With r²SCAN-L, we obtain for WCoNi₂ [I4/mmm] (remark: doubtful: it includes the strain energy of another functional's geometry) an E_f of -0.01 eV atom⁻¹.